DFT results

GGA-PBE run on ordered Al0.75In0.25As (P-43m), [110] axis strained uniaxially by -1% (remark: without LO-TO splitting) finished: highest zone-center phonon frequency = 354 cm-1